transition-state theory on r2SCAN+rVV10 predicts that the reaction SiH2Cl* → SiHCl* + H* (decomposition of an adsorbed fragment; the group's H moves to a surface Si atom that is three or more bonds from its site, and its Si atom bonds to a surface Si atom that is two bonds from its site) at the two atoms of one dimer (Si-SiH2Cl and Si-Cl) on otherwise clean Si(001)-2×1 with an in-plane strain of −1.5% (2.29 nm² cell) (remark: this method missed its lab check on barriers; a lower path may exist) has a log k (base 10, s⁻¹), 400 °C of 0.9, a log k (base 10, s⁻¹), 600 °C of 3.5, a log k (base 10, s⁻¹), 800 °C of 5.2 and a log k (base 10, s⁻¹), 1000 °C of 6.3.